zinc-blende CdSe (F-43m) by the study of doping limits (r2SCAN+rVV10, against HSE06's band edges) -> n-type doping limit below the conduction-band bottom -0.88 eV, p-type doping limit above the valence-band top -0.19 eV
Ag4HgGe2S7 (Cc, monoclinic) by the study of doping limits (r2SCAN, against HSE06's band edges) -> n-type doping limit below the conduction-band bottom 0.52 eV, p-type doping limit above the valence-band top 0.48 eV